1. nitrogen on the oxygen site with added hydrogen near the interface of a-Al$_2$O$_3$ on a-InGaZn$_4$O$_7$, 6.4 Å into the amorphous InGaZn4O7 from interface 1: HSE06 (remark: one site in one model; a metastable level; includes a wider rearrangement of the stack; its depth differs with its charge; this method missed its lab check) trap energy E$_T$ − E$_V$ for the +3/+2 transition, with respect to the a-InGaZn$_4$O$_7$ valence band 1.38 eV
2. O vacancy with added NH near the interface of amorphous HfO$_2$ on amorphous InGaZn$_4$O$_7$, 0.6 Å into the amorphous InGaZn4O7 from interface 1: HISS (remark: one site in one model; a metastable level in HSE06; the glass itself may hold the carrier; the passivant doesn't stay bonded at the defect; the same calculation in HSE06 missed its lab check) trap energy E$_T$ − E$_V$ for the +3/+2 transition, with respect to the a-InGaZn$_4$O$_7$ valence band 2.67 eV